cleavage of hydrogen from surface-bound CH2CHCHC, with CHCHCHC and H both staying adsorbed, on CoSi2(111) terminated by silicon was studied in RPBE//rev-vdW-DF2, where its reaction barrier measured from the adsorbed reactant equals 0.64 eV.

Within RPBE//rev-vdW-DF2, cleavage of iodine from surface-bound TaI5, with TaI4 and I both staying adsorbed, on Al3Ta(110) terminated by aluminum is found to have a reaction barrier measured from the adsorbed reactant of 0.27 eV and an ETS relative to the gas-phase reactant of -0.83 eV.

Within r2SCAN+rVV10//rev-vdW-DF2, cleavage of bromine from surface-bound SiBr2I, with SiBrI and Br both staying adsorbed, on Mo5Si3(110) terminated by silicon (remark: the same calculation in rev-vdW-DF2 missed its lab check; the saddle has no imaginary mode on a rigid slab) is found to have a reaction barrier measured from the adsorbed reactant of 0.25 eV.

Within rev-vdW-DF2, the reaction CH3N* → CH2N* + H* on Mo(111) (remark: this method missed its lab check) is found to have a reaction barrier measured from the adsorbed reactant of 0.45 eV.

Within r2SCAN+rVV10//rev-vdW-DF2, the reaction cyclo[CH(SiH2)CHCHCHCH]* → (Cp)* + SiH2* on Si-terminated C54-TiSi2(111) (remark: the same calculation in rev-vdW-DF2 missed its lab check) is found to have a reaction barrier measured from the adsorbed reactant of 0.47 eV.

CCHCCCH(C)O* dissociation into CCHCC* and CCHO* on Ru(10-15) was studied in rev-vdW-DF2 (remark: this method missed its lab check), where its reaction barrier measured from the adsorbed reactant equals 0.49 eV.

the reaction Rh(EtCp)* → Rh* + (EtCp)* on Rh(111) was studied in r2SCAN+rVV10//rev-vdW-DF2 (remark: the same calculation in rev-vdW-DF2 missed its lab check; DFT didn't follow the whole path; the slab's lower magnetic state isn't used), where its reaction barrier measured from the adsorbed reactant equals 1.00 eV.

Within RPBE//rev-vdW-DF2, the reaction Ta(CH3)3(NH3)Cl2* → Ta(CH3)3Cl2* + NH3* on N-terminated ε-TaN(10-11) (remark: the barrier may be far too high, as the path may not begin at the reactant's lowest pose) is found to have a reaction barrier measured from the adsorbed reactant of 0.82 eV.

the reaction SiH4* → SiH3* + H* on Ni/Si-terminated NiSi(111) precovered with 1.9 (Cp) per nm² (1.54 nm² cell) was studied in optB88-vdW//rev-vdW-DF2 (remark: the same calculation in rev-vdW-DF2 missed its lab check on clean surfaces' barriers; the surface itself rearranges), where its reaction barrier measured from the adsorbed reactant equals 0.17 eV, its reverse activation barrier from the separately adsorbed products equals 1.42 eV and its ETS relative to the gas-phase reactant equals -0.22 eV.

Co/Si-terminated CoSi(100): SiCl3OC(CH3)(CHC(CH3)(O))* -> acac* + SiCl3* (acac: acetylacetonate) was studied in optB88-vdW//rev-vdW-DF2 (remark: the same calculation in rev-vdW-DF2 missed its lab check; a lower, chelated state may have been missed; only an estimate, as no saddle converged), where its reaction barrier measured from the adsorbed reactant equals 0.76 eV.

the loss of one H atom from adsorbed CH3CHCH2 to the Ir(111) surface, leaving CH3CHCH* and H* was studied in r2SCAN+rVV10//rev-vdW-DF2 (remark: the same calculation in rev-vdW-DF2 missed its lab check), where its reaction barrier measured from the adsorbed reactant equals 0.17 eV and its ETS relative to the gas-phase reactant equals -1.42 eV.

SiCl2SiCl3* dissociation to SiCl3* + SiCl2* on TaSi2(10-12)-Si was studied in rev-vdW-DF2 (remark: this method missed its lab check), where its reaction barrier measured from the adsorbed reactant equals 0.56 eV.

the surface reaction NiCl2* → NiCl* + Cl* on the Ni-terminated δ-Ni2Si(100) surface (axes b < a < c) was studied in rev-vdW-DF2 (remark: this method missed its lab check), where its reaction barrier measured from the adsorbed reactant equals 0.22 eV and its ETS relative to the gas-phase reactant equals -3.67 eV.

Within rev-vdW-DF2, the reaction SiH3F* → SiH3* + F* on Si-terminated MnP-type RhSi(011) (axes b < a < c) (remark: this method missed its lab check; only an estimate, as no saddle converged) is found to have a reaction barrier measured from the adsorbed reactant of 0.21 eV and an ETS relative to the gas-phase reactant of -0.46 eV.

Within rev-vdW-DF2, the reaction cyclo[C(CH3)CH2CH2CHCH]* → MeCpH* + H* on Si-terminated PtSi(011) (axes b < a < c) (MeCpH: 1-methylcyclopentadiene) (remark: this method missed its lab check) is found to have a reaction barrier measured from the adsorbed reactant of 1.00 eV.

cleavage of chlorine from surface-bound SiClF2, with SiF2 and Cl both staying adsorbed, on NiSi2(111) terminated by silicon was studied in optB88-vdW//rev-vdW-DF2 (remark: the same calculation in rev-vdW-DF2 missed its lab check), where its reaction barrier measured from the adsorbed reactant equals 0.87 eV.

the reaction Al(N(CH3)2)(dmap)* → Al(dmap)* + N(CH3)2* on Al-terminated θ-CuAl2(001) (dmap: 1-dimethylamino-2-propoxide) was studied in optB88-vdW//rev-vdW-DF2 (remark: the same calculation in rev-vdW-DF2 missed its lab check; the saddle has no imaginary mode on a rigid slab), where its reaction barrier measured from the adsorbed reactant equals 0.72 eV.

Within r2SCAN+rVV10//rev-vdW-DF2, the loss of one Si atom from adsorbed SiN(CH3)2 to the W(110) surface, leaving N(CH3)2* and Si* (remark: the same calculation in rev-vdW-DF2 missed its lab check) is found to have a reaction barrier measured from the adsorbed reactant of 0.56 eV.

Within RPBE//rev-vdW-DF2, the reaction CH3N(CH3)CCH2* → CH3N(CH3)CCH* + H* on Al/Ni-terminated NiAl(110) is found to have a reaction barrier measured from the adsorbed reactant of 0.69 eV.

the dissociation of SiH2I* into SiH2* and I* on the Si-terminated TiSi(210) surface (lattice parameters b < c < a) was studied in rev-vdW-DF2 (remark: this method missed its lab check; the saddle has no imaginary mode on a rigid slab), where its reaction barrier measured from the adsorbed reactant equals 0.08 eV.

cyclo[CH(SiH)CHCHCHCH]* → Cp(ads) + SiH* on the Si-terminated (10-12) surface of NbSi2 was studied in rev-vdW-DF2 (remark: this method missed its lab check), where its reaction barrier measured from the adsorbed reactant equals 0.50 eV.

SiFI3* → SiFI2* + I* on Ru/Si-terminated RuSi(110) with the CsCl structure was studied in RPBE//rev-vdW-DF2 (remark: the saddle is mainly another motion than the bond's breaking; the reactant is unbound in this method, so this means little), where its reaction barrier measured from the adsorbed reactant equals 0.17 eV.

the Ti(HCl)NCl* fragmentation step giving TiNCl* + HCl* on a TiN(100) slab with an N/Ti mixed termination was studied in r2SCAN+rVV10//rev-vdW-DF2 (remark: the same calculation in rev-vdW-DF2 missed its lab check; freeing the products takes more than this barrier; a reactant or product has no intact minimum; the top lies below the separated reactants or products), where its reaction barrier measured from the adsorbed reactant equals -0.01 eV.

Within rev-vdW-DF2, the Al(C2H5)2* fragmentation step giving Al(C2H5)* + C2H5* on a CoAl(110) slab with an Al/Co mixed termination (remark: this method missed its lab check) is found to have a reaction barrier measured from the adsorbed reactant of 0.01 eV.

H transfer from adsorbed cyclo[CH2CH2CHCHCH] to the Co(0001) surface to form adsorbed cyclopentadiene was studied in r2SCAN+rVV10//rev-vdW-DF2 (remark: the same calculation in rev-vdW-DF2 missed its lab check), where its reaction barrier measured from the adsorbed reactant equals 0.21 eV.

Within r2SCAN+rVV10//rev-vdW-DF2, the reaction Ti(C2H5)I3* → Ti(C2H4)I3* + H* on Al-terminated γ-TiAl(110) (remark: the same calculation in rev-vdW-DF2 missed its lab check; the energy of spin polarization is rev-vdW-DF2's; the slab's lower magnetic state isn't used; further bonds break past the saddle) is found to have a reaction barrier measured from the adsorbed reactant of 0.95 eV.

Within RPBE//rev-vdW-DF2, the surface reaction IrH(PF3)2(a) → IrH(PF3)(a) + PF3(a) over Si-terminated IrSi(011) (axes b < a < c) is found to have a reaction barrier measured from the adsorbed reactant of 1.43 eV.

Within RPBE//rev-vdW-DF2, CH3NH2* → CH3* + NH2* on the Mo/N-terminated β-Mo2N(001) surface is found to have a reaction barrier measured from the adsorbed reactant of 2.33 eV and an ETS relative to the gas-phase reactant of 1.58 eV.

Within r2SCAN+rVV10//rev-vdW-DF2, the elementary step *Hf(NH2)Br → *Hf(HBr)(NH) on the Hf/N-terminated (100) surface of HfN (remark: the same calculation in rev-vdW-DF2 missed its lab check; the program warned about an electronic state; probably too high; only an estimate, as no saddle converged) is found to have a reaction barrier measured from the adsorbed reactant of 3.18 eV.

Within r2SCAN+rVV10//rev-vdW-DF2, the elementary step Al(N(CH3)2)3F* → Al(N(CH3)2)3* + F* over the Al–Rh-terminated (110) surface of RhAl (remark: the same calculation in rev-vdW-DF2 missed its lab check) is found to have a reaction barrier measured from the adsorbed reactant of 1.08 eV.

RuH2(PF3)* dissociation to RuH2* + PF3* on RuAl(100)-Al was studied in RPBE//rev-vdW-DF2, where its reaction barrier measured from the adsorbed reactant equals 1.72 eV.

the loss of one O atom from adsorbed CH3C(N)CHO to the Cu(111) surface, leaving CH3C(CH)N* and O* was studied in rev-vdW-DF2 (remark: this method missed its lab check), where its reaction barrier measured from the adsorbed reactant equals 2.05 eV.